Calculated properties

Within GGA-PBEsol, titanium dioxide (Pnma) is found to have a lattice constant a of 5.909 Å, a lattice constant b of 3.717 Å, a lattice constant c of 9.037 Å, a density of 2.673 g/cm³, a mean distance to the nearest neighbour of 1.825 Å and a shortest distance between two atoms of 1.770 Å. Experiment gives TiO2 (rutile, P42/mnm) a density of 4.2 g/cm³ (specific gravity).

wurtzite cadmium selenide was studied in r²SCAN, where its lattice constant a equals 4.343 Å, its lattice constant c equals 7.084 Å, its density equals 5.493 g/cm³, its mean distance to the nearest neighbour equals 2.657 Å and its shortest distance between two atoms equals 2.657 Å. In experiments on it, a = 4.3, c = 7.02 Å (hexagonal, single crystal) and the density is 5.74 g/cm³ (300 K).